Simulation summary

Task: estimate the r2SCAN meta-GGA result for Co6 Ni1 Rh1 in P-6m2, hexagonal.
Answer: absorption cross section per unit volume of a small sphere in water from 400 to 700 nm 9.6 μm²/μm³ and absorption cross section per unit volume of a small sphere in water from 700 to 1350 nm 3.2 μm²/μm³

Q: What does r2SCAN meta-GGA give for Ag2 Au8 Ge1 in P4/mmm, tetragonal?
A: The absorption cross section per unit volume of a small sphere in water from 400 to 700 nm is 29 μm²/μm³ and the absorption cross section per unit volume of a small sphere in water from 700 to 1350 nm is 1.6 μm²/μm³.

Task: estimate the r2SCAN meta-GGA result for Bi2 Pt3 S2 in I213, cubic.
Answer: absorption cross section per unit volume of a small sphere in water from 400 to 700 nm 16 μm²/μm³ and absorption cross section per unit volume of a small sphere in water from 700 to 1350 nm 5.9 μm²/μm³

Q: What does r²SCAN+rVV10 give for Bi1 In2 Sn1 in Pmmn, orthorhombic?
A: The absorption cross section per unit volume of a small sphere in water from 400 to 700 nm is 6.2 μm²/μm³ and the absorption cross section per unit volume of a small sphere in water from 700 to 1350 nm is 1.9 μm²/μm³.

Task: estimate the r2SCAN meta-GGA result for MgPd6Cu5 in Cmmm.
Answer: absorption cross section per unit volume of a small sphere in water from 400 to 700 nm 19 μm²/μm³ and absorption cross section per unit volume of a small sphere in water from 700 to 1350 nm 5.1 μm²/μm³

Q: What does r2SCAN meta-GGA give for Ag1 P2 Pd5 in Immm, orthorhombic?
A: The absorption cross section per unit volume of a small sphere in water from 400 to 700 nm is 23 μm²/μm³ and the absorption cross section per unit volume of a small sphere in water from 700 to 1350 nm is 5.5 μm²/μm³.

Q: What does r2SCAN meta-GGA give for In3 Mg3 Ni1 Rh2 in P-62m, hexagonal?
A: The absorption cross section per unit volume of a small sphere in water from 400 to 700 nm is 20 μm²/μm³ and the absorption cross section per unit volume of a small sphere in water from 700 to 1350 nm is 4.5 μm²/μm³.

Q: What does r2SCAN meta-GGA give for thiospinel Ni2CoS4?
A: The absorption cross section per unit volume of a small sphere in water from 400 to 700 nm is 18 μm²/μm³ and the absorption cross section per unit volume of a small sphere in water from 700 to 1350 nm is 7.0 μm²/μm³.